Crystal; Space group; Method; Remark; Result
C6H6N2O2Se; #2; HSE06+D3(BJ); doubtful: it includes the strain energy of another functional's geometry; heat of formation -0.1 eV/atom
ZrTe2 (zirconium ditelluride); #166; r2SCAN+D3(BJ); -; compression modulus 25 GPa